Computed values

[r2SCAN+rVV10] TiO2 crystallized in the anatase phase, (001) film, -2% epitaxial strain, I41/amd structure (remark: not checked against measurements): mean distance between titanium and its coordinating neighbours = 1.931 Å, shortest Ti bond length = 1.904 Å, effective number of nearest neighbors around Ti = 5.9, maximum Ti displacement from the ideal position = 0.00 Å, maximum O displacement from the ideal position = 0.04 Å
[r2SCAN+rVV10] cell of 16 TiO2 units in the α-PbO2 structure with 1 Ti exchanged for Ta and 1 O for N, lowest-energy config. found, stress σ = 0, s.g. P1 (remark: not checked against measurements; the α-PbO2-type cell's phonons weren't tested): mean distance between titanium and its coordinating neighbours = 1.944 Å, effective number of nearest neighbors around Ti = 5.6, mean distance between tantalum and its coordinating neighbours = 1.983 Å, effective number of nearest neighbors around Ta = 5.7
[r2SCAN+rVV10] anatase TiO2 with 1 Ge for Ti in 16 formula units, stress-free, space group P-4m2 (remark: not checked against measurements): mean distance between titanium and its coordinating neighbours = 1.944 Å, shortest Ti bond length = 1.918 Å, effective number of nearest neighbors around Ti = 6, maximum Ti displacement from the ideal position = 0.04 Å, mean distance between germanium and its coordinating neighbours = 1.897 Å, shortest Ge bond length = 1.892 Å
[r2SCAN+rVV10] 16-formula-unit anatase TiO2 cell containing 4 F_O and 1 titanium vacancy (V_Ti), lowest-energy config. found, stress σ = 0, s.g. C2 (remark: not checked against measurements): mean distance between titanium and its coordinating neighbours = 1.937 Å, shortest Ti bond length = 1.795 Å, effective number of nearest neighbors around Ti = 5.9, maximum Ti displacement from the ideal position = 0.11 Å, maximum O displacement from the ideal position = 0.07 Å, maximum F displacement from the ideal position = 0.27 Å
[r2SCAN+rVV10] rutile phase of TiO2, (111)-oriented film, 25% of the strain needed to match SnO2, C2 symmetry (remark: not checked against measurements; its symmetry isn't settled): mean distance between titanium and its coordinating neighbours = 1.959 Å, shortest Ti bond length = 1.902 Å, effective number of nearest neighbors around Ti = 5.9, maximum Ti displacement from the ideal position = 0.08 Å, maximum O displacement from the ideal position = 0.01 Å
[r2SCAN+rVV10] 180° ferroelectric domain wall on (100) in tetragonal PbTiO3, biaxially strained by -2% in the plane perpendicular to the polarization: mean bond distance around Ti atoms in the domain interior = 1.914 Å, mean bond distance around Pb atoms in the domain interior = 2.622 Å, average titanium bond length at the domain wall = 1.912 Å, average lead bond length at the domain wall = 2.724 Å, average bond distance around Pb in the transition state of domain-wall migration = 2.745 Å, average bond distance around Ti in the transition state of domain-wall migration = 2.014 Å